Simulation summary

## elementary step Si2H6(ads) → SiH3SiH2(ads) + H(ads) on CO-precovered (5.7 nm⁻²) δ-Ni2Si(100) with Ni termination, indexed in the b < a < c setting, 1.05 nm² of surface per periodic cell
harmonic transition-state theory on RPBE//rev-vdW-DF2 results
log₁₀ of the reaction probability per gas-surface collision at 300 °C, without blocking by the layer: -5.2

## the reaction RhH(PF3)4* → RhH(PF3)3* + PF3* on Rh(111) precovered with 5.7 NH per nm², 1.57 nm² cell
harmonic transition-state theory on RPBE//rev-vdW-DF2 results
remark: any barrier to entering the layer is left out; may be too fast, as any rise to the separated fragments isn't counted
log₁₀ of the reaction probability per gas-surface collision at 300 °C, without blocking by the layer: -26.9

## cleavage of Al(CH3)2Cl* into Al(CH3)2* + Cl* on a RuAl(100) slab terminated by Al and pre-covered by 2.5 acac per nm², 1.61 nm² cell, acac: acetylacetonate
harmonic transition-state theory on rev-vdW-DF2 results
remark: this method missed its lab check on clean surfaces' barriers; the saddle has no imaginary mode on a rigid slab; any barrier to entering the layer is left out; may be too fast, as any rise to the separated fragments isn't counted
log₁₀ of the reaction probability per gas-surface collision at 300 °C, without blocking by the layer: -0.9

## Ru(PF3)5* → Ru(PF3)4* + PF3* on Ru(0001) with 1.9 PF3/nm² preadsorbed, 1.59 nm² of surface per periodic cell
harmonic transition-state theory on r²SCAN+rVV10//rev-vdW-DF2 results
remark: the same calculation in rev-vdW-DF2 missed its lab check on clean surfaces' barriers; any barrier to entering the layer is left out; the saddle is mainly another motion than the bond's breaking; may be too fast, as any rise to the separated fragments isn't counted; further bonds break past the saddle
log₁₀ of the reaction probability per gas-surface collision at 300 °C, without blocking by the layer: -0.1

## elementary step WO2Cl2* → WO2Cl* + Cl* on the Si termination of tetragonal WSi2(112) at 12.1 nm⁻² O precoverage, 1.24 nm² of surface per periodic cell
harmonic transition-state theory on rev-vdW-DF2 results
remark: this method missed its lab check on clean surfaces' barriers; the saddle has no imaginary mode on a rigid slab; the surface itself rearranges; the layer rearranges into a higher form than its reference, and a lower one may exist; may include a further rebuilding of the surface; may be too fast, as any rise to the separated fragments isn't counted
log₁₀ of the reaction probability per gas-surface collision at 300 °C, without blocking by the layer: -8.1

## the reaction Mo((CH3)3CN)2(N(CH3)2)2* → Mo(CH3C(CH2)(CH3)N)((CH3)3CN)(N(CH3)2)2* + H* on Si-terminated tetragonal MoSi2(112) precovered with 4.8 H per nm², 1.65 nm² cell
harmonic transition-state theory on RPBE//rev-vdW-DF2 results
remark: may be too fast, as any rise to the separated fragments isn't counted
log₁₀ of the reaction probability per gas-surface collision at 300 °C, without blocking by the layer: -30.9

## reaction HCOOH* → HCO* + OH* on Ir(211) precovered with 1.6 (MeCp) per nm², 1.82 nm² of surface per periodic cell
harmonic transition-state theory on RPBE//rev-vdW-DF2 results
remark: any barrier to entering the layer is left out
log₁₀ of the reaction probability per gas-surface collision at 300 °C, without blocking by the layer: -6.8

## dissociation of adsorbed MoO2I2 into adsorbed MoOI2 and O on NH-precovered Mo(110) (10.7 NH per nm²), 1.12 nm² of surface per periodic cell
harmonic transition-state theory on optB88-vdW//rev-vdW-DF2 results
remark: the same calculation in rev-vdW-DF2 missed its lab check on clean surfaces' barriers; the saddle has no imaginary mode on a rigid slab; the layer rearranges into a higher form than its reference, and a lower one may exist; may be too fast, as any rise to the separated fragments isn't counted
log₁₀ of the reaction probability per gas-surface collision at 300 °C, without blocking by the layer: 0.0

## reaction Cu(hfac)(cod)* → Cu(cyclo[CH2CH2CHCHCH2CHCHCH])(hfac)* + H* on Al-terminated θ-CuAl2(001) precovered with 15.9 Al per nm², 1.83 nm² cell, cod: 1,5-cyclooctadiene, hfac: hexafluoroacetylacetonate
harmonic transition-state theory on RPBE//rev-vdW-DF2 results
remark: may be too fast, as any rise to the separated fragments isn't counted
common logarithm of the reaction probability per molecule striking the surface from the gas at 300 °C: -12.8

## Co(CO)3(NO)* → Co(CO)3* + NO* on the (100) face of CoSi, Co/Si-terminated, with 5.1 CH3 nm⁻² preadsorbed, 1.17 nm² of surface per periodic cell
harmonic transition-state theory on RPBE//rev-vdW-DF2 results
remark: the barrier may be too high, as the path starts above the reactants' lowest state; the saddle has no imaginary mode on a rigid slab; the surface itself rearranges; the layer rearranges into a higher form than its reference, and a lower one may exist; any barrier to entering the layer is left out; may be too fast, as any rise to the separated fragments isn't counted; further bonds break past the saddle
log₁₀ of the reaction probability per gas-surface collision at 300 °C, without blocking by the layer: -13.2

## reaction Si3H8* → SiH3SiH2SiH2* + H* on Si-terminated TaSi2(10-12) precovered with 7.9 CH3O per nm², 1.53 nm² of surface per periodic cell
harmonic transition-state theory on r²SCAN+rVV10//rev-vdW-DF2 results
remark: the same calculation in rev-vdW-DF2 missed its lab check on clean surfaces' barriers; the layer has a lower arrangement that the search missed; the surface itself rearranges; counts from the reactant's rearranged layer; the top may be too high, as its layer is in a higher form than the reactant's; the search may have missed a lower arrangement of the layer; may include a further rebuilding of the surface; getting through the layer probably has a higher barrier
log₁₀ of the reaction probability per gas-surface collision at 300 °C, without blocking by the layer: -11.3

## splitting of surface-bound SiH2I2 into surface-bound SiHI2 and one hydrogen adatom on the Si termination of C54-TiSi2(111) precovered with CH3CH(CH3)O at an areal density of 4.4 nm⁻², 1.36 nm² of surface per periodic cell
harmonic transition-state theory on rev-vdW-DF2 results
remark: this method missed its lab check on clean surfaces' barriers; the layer has a lower arrangement that the search missed; the surface itself rearranges; counts from the reactant's rearranged layer; the top may be too high, as its layer is in a higher form than the reactant's; the search may have missed a lower arrangement of the layer
log₁₀ of the reaction probability per gas-surface collision at 300 °C, without blocking by the layer: -20.5